{"formula": "Zn11CuNb", "sg": "C2/m, monoclinic", "xc": "r2SCAN meta-GGA", "interband ε_2 at 3 eV": 29, "interband ε_2 at 5 eV": 6.1}